Computed values

Compound, Space group, Case, Functional, Remark, ²⁹Si a_iso [MHz], ²⁹Si anisotropic hyperfine parameter b (with A∥ = a + 2b) [MHz]
diamond cubic Si, Fd-3m, "N on Si's site next to interstitial O, charge 0, spin 1/2, about C1 symmetry, nucleus: Si with 4 Si at 2.35 to 2.36 Å, 3.73 Å from the atom with the most spin", DD-PBE0 on HSE06 geometries, the isotropic part lacks core polarization, -31.3, -3.87